According to PET-MAD corrected by r²SCAN, by classical dynamics, Cu3KS2 (C2/m) (element: Cu, temperature: 600, vacancies: 0) has a log₁₀ Cu-ion conductivity (or upper bound) of the defect-free crystal at 600 K from MD with a DFT-corrected potential of -0.17 S/cm and an Arrhenius activation energy of copper diffusivity in the pristine bulk crystal from MD simulations using a DFT-corrected machine-learning potential of 0.12 eV.